First-principles data

At the DFT-r2SCAN level, Sr3Mg2Zn (space group P4/mmm) shows a real part of the dielectric constant at a wavelength of 633 nm of -5.8 and an imaginary part of the relative permittivity at 633 nm of 12.

At the DFT-r2SCAN level, ZrCu4Ge2 (space group P42/mnm) shows a real part of the dielectric constant at a wavelength of 633 nm of 1.7 and an imaginary part of the relative permittivity at 633 nm of 18.

According to DFT-r2SCAN, Hf6ZrTi (space group Amm2) has a real part of the dielectric constant at a wavelength of 633 nm of 2.7 and an imaginary part of the relative permittivity at 633 nm of 29.

According to DFT-r2SCAN, BaPdSi (space group P21/c) has a real part of the dielectric constant at a wavelength of 633 nm of -1.0 and an imaginary part of the relative permittivity at 633 nm of 11.

According to DFT-r2SCAN, Ca2Rh2GaSn3 (space group Cm) has a real part of the dielectric constant at a wavelength of 633 nm of -0.07 and an imaginary part of the relative permittivity at 633 nm of 12.

According to DFT-r2SCAN, Fe3Ir (space group R-3m) has a real part of the dielectric constant at a wavelength of 633 nm of -5.8 and an imaginary part of the relative permittivity at 633 nm of 21.

At the DFT-r2SCAN level, Sc2RhCu (space group Pmma) shows a real part of the dielectric constant at a wavelength of 633 nm of -5.7 and an imaginary part of the relative permittivity at 633 nm of 9.2.

According to DFT-r2SCAN, PdGa5 (space group I4/mcm) has a real part of the dielectric constant at a wavelength of 633 nm of -12 and an imaginary part of the relative permittivity at 633 nm of 45.

At the DFT-r2SCAN level, Sr3Au2Ga3 (space group Cmcm) shows a real part of the dielectric constant at a wavelength of 633 nm of -7.5 and an imaginary part of the relative permittivity at 633 nm of 12.

According to DFT-r2SCAN, Ca4MgIn5 (space group P4/mmm) has a real part of the dielectric constant at a wavelength of 633 nm of -12 and an imaginary part of the relative permittivity at 633 nm of 11.

According to DFT-r2SCAN, Y3ReB7 (space group Cmcm) has a real part of the dielectric constant at a wavelength of 633 nm of 8.5 and an imaginary part of the relative permittivity at 633 nm of 13.

At the DFT-r2SCAN level, SrCu2Zn5 (space group Immm) shows a real part of the dielectric constant at a wavelength of 633 nm of -21 and an imaginary part of the relative permittivity at 633 nm of 12.

At the DFT-r2SCAN level, SrPtCd (space group Pnma) shows a real part of the dielectric constant at a wavelength of 633 nm of -2.5 and an imaginary part of the relative permittivity at 633 nm of 14.

At the DFT-r2SCAN level, ZrFe6Sn6 (space group P6/mmm) shows a real part of the dielectric constant at a wavelength of 633 nm of 7.4 and an imaginary part of the relative permittivity at 633 nm of 26.

According to r2SCAN+rVV10, SrLa2InO (space group P4/mmm) has a real part of the dielectric constant at a wavelength of 633 nm of -4.6 and an imaginary part of the relative permittivity at 633 nm of 16.

At the DFT-r2SCAN level, SrCaGaGe (space group Amm2) shows a real part of the dielectric constant at a wavelength of 633 nm of 8.7 and an imaginary part of the relative permittivity at 633 nm of 18.

According to DFT-r2SCAN, Y3IrAl3Sn2 (space group P-62m) has a real part of the dielectric constant at a wavelength of 633 nm of 9.5 and an imaginary part of the relative permittivity at 633 nm of 19.

According to DFT-r2SCAN, ZrAgAuZn (space group F-43m) has a real part of the dielectric constant at a wavelength of 633 nm of 0.35 and an imaginary part of the relative permittivity at 633 nm of 14.

At the DFT-r2SCAN level, YRh2PdGa4 (space group R-3m) shows a real part of the dielectric constant at a wavelength of 633 nm of -3.2 and an imaginary part of the relative permittivity at 633 nm of 14.

According to DFT-r2SCAN, SrCaAu2In4 (space group Amm2) has a real part of the dielectric constant at a wavelength of 633 nm of -1.2 and an imaginary part of the relative permittivity at 633 nm of 21.

At the DFT-r2SCAN level, BaCu3Se3 (space group Pm-3n) shows a real part of the dielectric constant at a wavelength of 633 nm of 4.8 and an imaginary part of the relative permittivity at 633 nm of 0.72.

According to DFT-r2SCAN, La3Rh4In4 (space group Immm) has a real part of the dielectric constant at a wavelength of 633 nm of -1.2 and an imaginary part of the relative permittivity at 633 nm of 22.

At the DFT-r2SCAN level, Y3NiPd2 (space group P21/m) shows a real part of the dielectric constant at a wavelength of 633 nm of -3.2 and an imaginary part of the relative permittivity at 633 nm of 16.

At the DFT-r2SCAN level, LiYPb2 (space group P4/mmm) shows a real part of the dielectric constant at a wavelength of 633 nm of -9.7 and an imaginary part of the relative permittivity at 633 nm of 13.